Simulation summary

Q: What does r2SCAN+rVV10 give for amorphous Ge44Si21Te23Se12 (remark: a learned potential made the glass; this method failed its lab check; its conductivities tend to be low)?
A: The Allen–Feldman thermal conductivity κAF at T = 600 K is 0.199 W m⁻¹ K⁻¹.